BaSr2Ti3O9 (Cmmm), +2% biaxial strain parallel to (001), zero out-of-plane strain; MACE-MPA-0 (machine-learned potential); strain-induced change in total energy: 12.07 meV per atom; avg. in-plane stress (+ = tension): 7.298 GPa
51R-silicon carbide, biaxially strained by +0.5% in the (0001) plane; r2SCAN meta-GGA; strain-induced change in total energy: 0.960 meV per atom; avg. in-plane stress (+ = tension): 3.064 GPa
zinc metastannate (C2/m), -1.5% uniaxial deformation along [001]; PW91; strain-induced change in total energy: 0.812 meV per atom; σ_uniaxial (tensile > 0): -1.367 GPa
zinc blende aluminum nitride, biaxially strained by -1% in the (111) plane; GGA-PBEsol; strain-induced change in total energy: 3.398 meV per atom; avg. in-plane stress (+ = tension): -5.127 GPa
YAl3Ga2N6 (P3m1), -2.4% biaxial strain in the (0001) plane; PET-OMat-S (machine-learned potential); strain-induced change in total energy: 18.78 meV per atom; avg. in-plane stress (+ = tension): -13.04 GPa
VTi3Si2Ge2 (Pm), -2.4% biaxial strain in the (010) plane; SevenNet-0 (machine-learned potential); strain-induced change in total energy: 7.905 meV per atom; avg. in-plane stress (+ = tension): -3.576 GPa
HfZr2TiO8 (C222), biaxially strained by -3% in the (001) plane; GGA-PBEsol; strain-induced change in total energy: 14.26 meV per atom; avg. in-plane stress (+ = tension): -5.629 GPa
MgZnO2 (P3m1), biaxially strained by -1.5% in the (0001) plane; GGA-PBEsol; strain-induced change in total energy: 3.612 meV per atom; avg. in-plane stress (+ = tension): -3.173 GPa
Au5Ag (P2/m), +2.4% biaxial strain parallel to (001), zero out-of-plane strain; GGA-PBE (remark: doubtful); strain-induced change in total energy: 16.15 meV per atom
Ga2AlAs2Sb (P3m1), +1.5% strain along [11-20], no Poisson relaxation; r2SCAN meta-GGA; strain-induced change in total energy: 2.163 meV per atom; σ_uniaxial (tensile > 0): 1.835 GPa
barium zinc fluoride (Cmc2_1), +1% uniaxial deformation along [100]; r2SCAN meta-GGA; strain-induced change in total energy: 0.363 meV per atom; σ_uniaxial (tensile > 0): 0.792 GPa
gamma′-TaCo3, +3% biaxial strain parallel to (111), zero out-of-plane strain; GGA-PBEsol (remark: doubtful); strain-induced change in total energy: 39.45 meV per atom